First-principles data

## Ti3Nb2C4 (space group C2/m), (010) surface
r²SCAN results
specific surface energy: 1.9 J/m^2

## Cu₃AlS₄ (space group P4̄3m, No. 215), (2 1 1) slab
r²SCAN results
specific surface energy: 0.7 J/m^2

## KBiP₂S₆ (space group P2₁, No. 4), (1 0 0) slab
r²SCAN results
specific surface energy: 0.2 J/m^2

## K₄BeAs₂ (space group R3̄m, No. 166), (101̄7) slab
r2SCAN+rVV10 results
specific surface energy: 0.3 J/m^2

## LiNbO3-type LiReO₃, (011̄5) slab
r2SCAN+rVV10 results
specific surface energy: 1.4 J/m^2

## CaAsI (space group P2₁/m, No. 11), (0 0 1) slab
r²SCAN results
specific surface energy: 0.0 J/m^2

## ordered ZnTe₀.₅Se₀.₅ (space group R3m, No. 160), (011̄8) slab
r2SCAN+rVV10 results
specific surface energy: 0.5 J/m^2

## BaCaTi2O6 (space group Amm2), (100) surface
r2SCAN+rVV10 results
specific surface energy: 1.3 J/m^2

## rock-salt CrN (space group Fm-3m), (100) surface
r²SCAN results
specific surface energy: 1.8 J/m^2

## PbSn₇ (space group P4̄3m, No. 215), (1 1 0) slab
r²SCAN results
specific surface energy: 0.7 J/m^2

## CaPtZn2 (space group Cmcm), (170) surface
r²SCAN results
specific surface energy: 0.9 J/m^2

## Hf3Ru3SnAs2 (space group P-62m), (20-21) surface
r²SCAN results
specific surface energy: 1.7 J/m^2

## KEr₂CuSe₄ (space group Cmcm, No. 63), (1 3 0) slab
r²SCAN results
specific surface energy: 0.5 J/m^2

## NbBe (space group Cmcm, No. 63), (0 1 0) slab
r²SCAN results
specific surface energy: 2.5 J/m^2

## Pd₆P (space group P2₁/c, No. 14), (1 0 2̄) slab
r²SCAN results
specific surface energy: 1.5 J/m^2

## LiMgPtAl (space group F4̄3m, No. 216), (2 1 0) slab
r²SCAN results
specific surface energy: 1.3 J/m^2